DFT results

When a two-dimensional structure of MgGeBr₆ is calculated with DFT (LDA), the CBM depth below vacuum is 5.6 eV. When WNbSi₂ (Immm, no. 71) is calculated with DFT-PBEsol, the mean atomic volume is 15 Å³/atom.